Simulation summary

[vdW-DF-cx] PtIrLaSi2 (#129), (100) surface, 6.3 Å film (remark: doubtful: it includes the strain energy of another functional's geometry): γ_surf = 1.95 J m-2